First-principles data

Formula	Space group	System	experimental value	Method	Remark	Result
Pd₅Al₃	Pbam	-	-	DFT (LDA)	-	near-Fermi-level density of states (DOS, window half-width ≈ 0.4 eV) 0.334 states/eV per atom
Zn3TaNb2F18	Immm	-	-	PET-MAD-S 1.6 (machine-learned potential)	-	average volume per atom 16 Å3/atom
Ti₂CoCu	Fm3̄m	-	-	DFT-PBEsol	-	average volume per atom 13 Å3/atom
monoclinic zirconium dioxide (001)	-	film 5.2 angstroms in thickness	ZrO2 (monoclinic, P21/c): mean surface energy = 1.9 J/m² (surface enthalpy, derived from experimental data)	DFT-PBEsol	-	specific surface energy 1.3 J m-2
Sc₄AgZn₂In	R3̄m	zinc-site mercury, 1 out of 8	-	DFT (r2SCAN)	-	lattice constant a 4.843 Å; cell parameter along the c axis 23.72 Å; average nearest-neighbor distance at the 14-coordinate dopant site 3.199 Å; volumetric strain based on volume per atom 0.871 %
PtPd₂Ag₃	P3̄m1	-	-	DFT (r2SCAN)	-	formation enthalpy 0.0 eV/atom
Sc₈Ni₆InSn	P2/m	-	-	hybrid DFT (HSE06)	-	average volume per atom 17 Å3/atom
MoNi₂Si₃	R3m	-	-	DFT-PBEsol	-	near-Fermi-level density of states (DOS, window half-width ≈ 0.2 eV) 0.461 states/eV per atom
Rb₃TaS₂Se₂	Fmm2	neutral xenon interstitial defect, 32 atoms per supercell, pure elements as reference	-	TM	doubtful: it includes the strain energy of another functional's geometry	E_f 1.6 eV
Pd7SiAl8	I4/mmm	close pair	-	DFT-PBEsol	-	near-Fermi-level density of states (DOS, window half-width ≈ 0.4 eV) 0.280 states/eV per atom
BaSr₂Au₆	P6/mmm	-	-	DFT-PBEsol	doubtful	near-Fermi-level density of states (DOS, window half-width ≈ 0.2 eV) 0.263 states/eV per atom
Mg2ZrTi	-	(110) film, about 8 Å thick, with Ag for the outermost Mg	-	hybrid DFT (HSE06)	-	computed Eg 0.0 eV
Ba₂ScZrO₆	Fm3̄m	-	-	DFT-PBEsol	-	near-Fermi-level density of states (DOS, window half-width ≈ 0.4 eV) 0.729 states/eV per atom
LaAuZn₂In	I4̄m2	indium-site magnesium, 1 out of 5	-	PET-OMat-S (machine-learned potential)	-	substitution energy E_sub 0.1 eV
ordered PbS₀.₆Se₀.₂Te₀.₂ (100)	Imm2	film 8.5 angstroms in thickness	-	hybrid DFT (HSE06)	-	electron affinity 3.4 eV
titanium trialuminide (TiAl₃)	C2/m	-	-	DFT (r2SCAN)	-	near-Fermi-level density of states (DOS, window half-width ≈ 0.4 eV) 0.498 states/eV per atom